First-principles data

r²SCAN gives SbSe2 in C2/m a bulk modulus of 22 GPa.